Compound; System; Theory; Remark; Result
In-substituted 4H-SiC (P63mc, dopant concentration 7.6×10²⁰ cm⁻³, 1.56% of Si positions); periodic array of neutral dopants, site beside 4 C (hexagonal), at the undoped r2SCAN lattice, a competing form, moved to the site beside 4 C (quasi-cubic), site symmetry 3m; r2SCAN meta-GGA; not checked against measurements; "ΔE relative to the most stable form with 3m site symmetry 0.04 eV; mean NN distance d_NN of In 2.125 Å; shortest nearest-neighbour bond length at the indium atom 2.112 Å; maximum In–ligand bond length 2.130 Å; displacement of the In atom from its ideal lattice site 0.02 Å; total spin moment per impurity 0.23 μ_B"
Zn-substituted 4H-SiC (P63mc, 6.25% of Si atoms replaced, dopant density 3.0×10²¹ cm⁻³); periodic array of neutral dopants, site beside 4 C (hexagonal), at the undoped r2SCAN lattice, a competing form, moved to the site beside 4 C (quasi-cubic), site symmetry 3m; r2SCAN meta-GGA; not checked against measurements; "ΔE relative to the most stable form with 3m site symmetry 0.06 eV; mean NN distance d_NN of Zn 2.027 Å; shortest nearest-neighbour bond length at the zinc atom 1.974 Å; maximum Zn–ligand bond length 2.045 Å; displacement of the Zn atom from its ideal lattice site 0.07 Å; total spin moment per impurity 0.63 μ_B"
4H-SiC (P63mc) with Cd on 2.78% of the C sites (1.3×10²¹ cm⁻³); periodic array of neutral dopants, site beside 4 Si (hexagonal), at the undoped r2SCAN lattice, a competing form, moved to the site beside 4 Si (quasi-cubic), site symmetry 3m; r2SCAN meta-GGA; not checked against measurements; "ΔE relative to the most stable form with 3m site symmetry 0.20 eV; mean NN distance d_NN of Cd 2.251 Å; shortest nearest-neighbour bond length at the cadmium atom 2.228 Å; maximum Cd–ligand bond length 2.259 Å; displacement of the Cd atom from its ideal lattice site 0.08 Å; total spin moment per impurity 0.20 μ_B"